First-principles data

## the reaction Hf(N(CH3)2)4* → Hf(N(CH3)2)3* + N(CH3)2* on Hf/N-terminated HfN(100)
rev-vdW-DF2 results
remark: this method puts whole depositions too far uphill; the program warned about an electronic state
ΔE_rxn (species adsorbed separately): -0.15 eV

## CCl⁻ + Cl dissociation channel of electron attachment to an isolated CCl2 molecule
ωB97M-V//ωB97X-D3(BJ) results
remark: not checked against measurements
thermodynamic threshold energy at 0 K: 2.19 eV